Calculated properties

Q: What does transition-state theory on optB88-vdW//r2SCAN+rVV10 (no better than guessing on published processes) give for the initial uptake of MoCl5 after the inhibitor pentanenitrile (100 Pa; a full layer wherever it stays) on bare Mo(110) versus amorphous SiO2 with 4.1 OH per nm² (precursor at 10 Pa) (remark: r2SCAN+rVV10 missed its lab check on sticking probabilities; first steps on ideal surfaces, not a film's selectivity; one patch of a glass that a learned potential made; the slab has a lower form; this approach missed its lab check on selectivity; uptake on Mo(110) may be too high; uptake on SiO2 may be too low)?
A: The log10 of the uptake rate on Mo(110) over that on SiO2 (250 °C) is 0.0.